Calculated properties

## HfTaSi$_2$ (space group P4/mmm, No. 123)
r²SCAN results
crystallographic density D$_x$: 10.72 g/cc
⟨d$_{NN}$⟩: 2.802 angstrom
a-axis lattice constant: 4.112 angstrom
length of lattice vector c: 3.808 angstrom
Si-site bond length averaged over the 12 nearest neighbours: 2.837 angstrom

## RbRhSe$_2$ (space group R3m, No. 160)
r²SCAN results
crystallographic density D$_x$: 5.937 g/cc
⟨d$_{NN}$⟩: 2.739 angstrom
a-axis lattice constant: 3.866 angstrom
length of lattice vector c: 22.45 angstrom
Rb-site bond length averaged over the 16 nearest neighbours: 3.761 angstrom

## YRhTe (space group F-43m, No. 216)
r²SCAN results
crystallographic density D$_x$: 7.713 g/cc
⟨d$_{NN}$⟩: 2.816 angstrom
a-axis lattice constant: 6.503 angstrom
Y-site bond length averaged over the 4 nearest neighbours: 2.816 angstrom

## Hg$_4$Br$_3$Cl$_3$I$_2$ (space group Fmm2, No. 42)
r2SCAN+D3(BJ) results
crystallographic density D$_x$: 5.910 g/cc
⟨d$_{NN}$⟩: 2.618 angstrom
a-axis lattice constant: 8.473 angstrom
cell parameter along the b axis: 8.664 angstrom
length of lattice vector c: 21.47 angstrom
Br–neighbour distance averaged over the 2 closest atoms: 2.642 angstrom

## Be$_2$CdZn$_2$Te$_5$ (space group I-4m2, No. 119)
r²SCAN results
crystallographic density D$_x$: 5.460 g/cc
⟨d$_{NN}$⟩: 2.580 angstrom
a-axis lattice constant: 4.232 angstrom
length of lattice vector c: 30.54 angstrom
Be-site bond length averaged over the 4 nearest neighbours: 2.505 angstrom

## VTiCN (space group I4$_1$md, No. 109)
r²SCAN results
crystallographic density D$_x$: 5.587 g/cc
⟨d$_{NN}$⟩: 2.057 angstrom
a-axis lattice constant: 4.193 angstrom
length of lattice vector c: 8.440 angstrom
Ti-site bond length averaged over the 6 nearest neighbours: 2.102 angstrom

## MgSrZn$_2$O$_4$ (space group I-42m, No. 121)
r²SCAN results
crystallographic density D$_x$: 4.999 g/cc
⟨d$_{NN}$⟩: 2.032 angstrom
a-axis lattice constant: 5.321 angstrom
length of lattice vector c: 7.194 angstrom
Sr-site bond length averaged over the 4 nearest neighbours: 2.452 angstrom

## ScRuCoIn (space group F-43m)
r²SCAN results
crystallographic density D$_x$: 8.496 g/cc
⟨d$_{NN}$⟩: 2.728 angstrom
a-axis lattice constant: 6.300 angstrom
Ru-site bond length averaged over the 8 nearest neighbours: 2.728 angstrom

## MgCdS2 (space group P3m1)
r²SCAN results
crystallographic density D$_x$: 3.472 g/cc
⟨d$_{NN}$⟩: 2.474 angstrom
a-axis lattice constant: 4.091 angstrom
length of lattice vector c: 6.628 angstrom
minimum nearest-neighbour distance for Cd: 2.531 angstrom

## NbNi$_3$ (space group Pm-3n, No. 223)
r²SCAN results
crystallographic density D$_x$: 9.085 g/cc
⟨d$_{NN}$⟩: 2.376 angstrom
a-axis lattice constant: 4.616 angstrom
Nb-site bond length averaged over the 12 nearest neighbours: 2.580 angstrom

## Zr$_8$Si$_3$Ge (space group P422, No. 89)
r²SCAN results
crystallographic density D$_x$: 6.272 g/cc
⟨d$_{NN}$⟩: 2.768 angstrom
a-axis lattice constant: 6.645 angstrom
length of lattice vector c: 5.317 angstrom
Si–neighbour distance averaged over the 10 closest atoms: 2.798 angstrom
Ge–neighbour distance averaged over the 10 closest atoms: 2.813 angstrom

## SbInS$_3$ (space group R3c, No. 161)
GGA-PBEsol results
crystallographic density D$_x$: 4.577 g/cc
⟨d$_{NN}$⟩: 2.563 angstrom
a-axis lattice constant: 6.835 angstrom
length of lattice vector c: 17.90 angstrom
S-site bond length averaged over the 3 nearest neighbours: 2.627 angstrom

## NiPtLa2B2N2 (space group P-4m2)
r²SCAN results
crystallographic density D$_x$: 8.786 g/cc
⟨d$_{NN}$⟩: 1.922 angstrom
a-axis lattice constant: 3.746 angstrom
length of lattice vector c: 7.827 angstrom
Pt-site bond length averaged over the 4 nearest neighbours: 2.243 angstrom

## zircon-type yttrium orthovanadate
r²SCAN results
crystallographic density D$_x$: 4.229 g/cc
⟨d$_{NN}$⟩: 1.810 angstrom
a-axis lattice constant: 7.131 angstrom
length of lattice vector c: 6.297 angstrom
Y–neighbour distance averaged over the 8 closest atoms: 2.370 angstrom
experimental value: density = 4.22 g/cm³ (298 K), a = 7.144 Å (tetragonal)

## Au$_2$ZnSnS$_3$Te (space group Cm, No. 8)
r²SCAN results
crystallographic density D$_x$: 6.649 g/cc
⟨d$_{NN}$⟩: 2.407 angstrom
a-axis lattice constant: 8.226 angstrom
cell parameter along the b axis: 7.889 angstrom
length of lattice vector c: 7.407 angstrom
β angle of the conventional unit cell: 123.6 deg

## Ba2Lu2Ag2SeS5 (space group Cm)
r²SCAN results
crystallographic density D$_x$: 6.082 g/cc
⟨d$_{NN}$⟩: 2.732 angstrom
a-axis lattice constant: 17.39 angstrom
cell parameter along the b axis: 4.033 angstrom
length of lattice vector c: 8.630 angstrom
β angle of the conventional unit cell: 103.1 deg

## IrRuCu$_2$Al$_4$ (space group P3m1, No. 156)
r²SCAN results
crystallographic density D$_x$: 7.616 g/cc
⟨d$_{NN}$⟩: 2.503 angstrom
a-axis lattice constant: 4.133 angstrom
length of lattice vector c: 7.787 angstrom
Ru-site bond length averaged over the 11 nearest neighbours: 2.648 angstrom

## TiAl$_2$ (space group P6$_3$/mmc, No. 194)
r²SCAN results
crystallographic density D$_x$: 3.566 g/cc
⟨d$_{NN}$⟩: 2.671 angstrom
a-axis lattice constant: 5.115 angstrom
length of lattice vector c: 8.371 angstrom
Ti-site bond length averaged over the 16 nearest neighbours: 3.031 angstrom
experimental value: TiAl2 (I41/amd): density = 3.512 g/cm³ (X-ray density)

## Li$_2$BaMg$_2$Ga$_2$ (space group R-3m, No. 166)
GGA-PBEsol results
crystallographic density D$_x$: 3.415 g/cc
⟨d$_{NN}$⟩: 2.864 angstrom
a-axis lattice constant: 4.638 angstrom
length of lattice vector c: 26.56 angstrom
Ga-site bond length averaged over the 7 nearest neighbours: 2.844 angstrom

## Ti$_3$ZnC (space group Pm-3m, No. 221)
r²SCAN results
crystallographic density D$_x$: 5.140 g/cc
⟨d$_{NN}$⟩: 2.246 angstrom
a-axis lattice constant: 4.149 angstrom
Zn-site bond length averaged over the 12 nearest neighbours: 2.933 angstrom

## Ca$_2$CuSnN (space group P4/mmm, No. 123)
r²SCAN results
crystallographic density D$_x$: 4.611 g/cc
⟨d$_{NN}$⟩: 2.416 angstrom
a-axis lattice constant: 5.169 angstrom
length of lattice vector c: 3.726 angstrom
Cu-site bond length averaged over the 2 nearest neighbours: 1.863 angstrom

## Mo$_2$ZrCN$_2$ (space group P3m1, No. 156)
r²SCAN results
crystallographic density D$_x$: 8.211 g/cc
⟨d$_{NN}$⟩: 2.171 angstrom
a-axis lattice constant: 3.111 angstrom
length of lattice vector c: 7.798 angstrom
Mo-site bond length averaged over the 6 nearest neighbours: 2.195 angstrom

## TiNbCN (space group P4/mmm, No. 123)
r²SCAN results
crystallographic density D$_x$: 6.617 g/cc
⟨d$_{NN}$⟩: 2.175 angstrom
a-axis lattice constant: 3.102 angstrom
length of lattice vector c: 4.350 angstrom
Ti-site bond length averaged over the 6 nearest neighbours: 2.187 angstrom

## Ta$_4$Nb$_4$NiPd$_3$ (space group I4mm, No. 107)
GGA-PBEsol results
crystallographic density D$_x$: 12.56 g/cc
⟨d$_{NN}$⟩: 2.706 angstrom
a-axis lattice constant: 4.607 angstrom
length of lattice vector c: 18.36 angstrom
Pd–neighbour distance averaged over the 14 closest atoms: 2.907 angstrom
Ni–neighbour distance averaged over the 14 closest atoms: 2.895 angstrom